DFT results

When TiCo2Zn3 (Cmmm, #65) is calculated with r2SCAN, the calculated bandgap energy is 0.00 eV. When Ga2Al5P4As3 (R3m, #160) (+1.5% biaxial strain in the (10-10) plane) is calculated with PBEsol+D3(BJ), the calculated bandgap energy is 1.00 eV. When La2Sn2O7 (Fd-3m, #227) is calculated with PBEsol+D3, the calculated bandgap energy is 2.83 eV. Measurements on it find a band gap of 4.5 eV (pyrochlore). When ordered In0.4Ga0.6P (Cm, #8) (+1.2% uniaxial strain along [010]) is calculated with HSE06, the calculated bandgap energy is 2.01 eV. Measurements on In0.4Ga0.6P (alloy, F-43m) find a band gap of 1.85 eV (approximate, 30-35 nm film made by In ion implantation into GaP(111) and annealing).